DFT (PBE) run on hexagonal antiperovskite Ba3NBi(10-10), 13.5 Å thick finished: surface energy = 0.37 J/m2
revTPSS run on rhombohedral AlP(0001) (R-3m, no. 166), 6.6 Å thick finished: surface energy = 0.65 J/m2
DFT (PBE) run on trigonal Ti3CN2(10-10) (P-3m1, no. 164), 7.9 Å thick finished: surface energy = 2.94 J/m2
DFT (PBE) run on hcp Zr(0001), 7.7 Å thick finished: surface energy = 1.61 J/m2 [expt.: Zr (α (hcp), P63/mmc): mean surface energy = 1.9 J/m²]
DFT-LDA run on beta-NaS (P63/mmc), (11-20) surface, 9.0 Å film (remark: doubtful: it includes the strain energy of another functional's geometry) finished: surface energy = 0.51 J/m2
PET-OMat-S (machine-learned potential) run on AgInTe2 (R3m), (11-20) surface, 7.0 Å film finished: surface energy = 0.20 J/m2
PBE+U run on rutile TiO2(001), 4.4 Å thick (remark: doubtful: it includes the strain energy of another functional's geometry) finished: surface energy = 2.00 J/m2 [expt.: TiO2 (rutile, P42/mnm): mean surface energy = 2.2 J/m² (surface enthalpy)]
SevenNet-l3i5 (machine-learned potential) run on rocksalt HfN(001) (Fm-3m, no. 225), 13.6 Å thick finished: surface energy = 1.40 J/m2
PET-MAD-S 1.6 (machine-learned potential) run on trigonal ordered AlP0.5Sb0.5(11-20) (P3m1, no. 156), 4.1 Å thick finished: surface energy = 0.52 J/m2
DFT (PBE) run on monoclinic GeSiC(010) (C2/m, no. 12), 5.1 Å thick finished: surface energy = 1.12 J/m2
DFT (PBE) run on orthorhombic CoB(100) (Pnma, no. 62), 7.6 Å thick (remark: doubtful: it includes the strain energy of another functional's geometry) finished: surface energy = 3.04 J/m2
DFT (PBE) run on monoclinic Ag3Zn(010) (C2/m, no. 12), 8.5 Å thick (remark: doubtful: it includes the strain energy of another functional's geometry) finished: surface energy = 0.86 J/m2
DFT (PBE) run on orthorhombic ordered Hf0.2Ti0.8N(001) (Immm, no. 71), 15.1 Å thick (remark: doubtful: it includes the strain energy of another functional's geometry) finished: surface energy = 2.63 J/m2
EAM (force field) run on tetragonal Fe2Co2PtNi(110) (P4/mmm, no. 123), 8.2 Å thick finished: surface energy = 2.05 J/m2
DFT (PBE) run on trigonal ordered In0.5Ga0.5P0.5Sb0.5(11-20) (P3m1, no. 156), 6.3 Å thick (remark: doubtful: it includes the strain energy of another functional's geometry) finished: surface energy = 0.43 J/m2
DFT-LDA run on orthorhombic YAl2N3(110) (Cmc21, no. 36), 15.0 Å thick (remark: doubtful: it includes the strain energy of another functional's geometry) finished: surface energy = 1.91 J/m2